{"compound": "low-density a-InGaZnO4 (ρ = 5.53 g/cm³)", "system": "O atom (bonded to 2 In, 1 Ga and 1 Zn; 3.50 Å from the defect) at an O vacancy (charge 0; the missing O was bonded to 2 In and 1 Ga; nearest metals In at 1.5 Å, In at 2.0 Å, Ga at 2.9 Å, Ga at 3.2 Å and In at 3.2 Å)", "method": "LAK on r2SCAN geometries", "remark": "such values missed their lab check; a learned potential made the glass; the sign means little, as η is near 1", "electric quadrupole coupling constant C_Q of the O-17 nucleus [MHz]": -2.78}
{"compound": "a-SiO2 with CH3 bonded to surface Si at 4.1 groups/nm²", "system": "surface Si atom (bonded to 3 O and C; 2.7 Å below the adsorbate-free surface's top heavy atom) beside reacted XeF2 (split into Xe (with no bond to the surface), CH3F (with CH3 from the slab, with no bond to the surface) and F (on Si)), coverage 0.69 per nm²", "method": "HSE06 ΔSCF on r2SCAN+rVV10 geometries", "remark": "its lab check passed, but had no case like this; one small patch, and a learned potential made the glass; other products may be lower", "silicon 2p3/2 ionisation energy referred to the adsorbate-free surface's vacuum level after calibration against a single measured line [eV]": 107.61, "Si 2p3/2 core-level shift with respect to the substrate line [eV]": -0.49}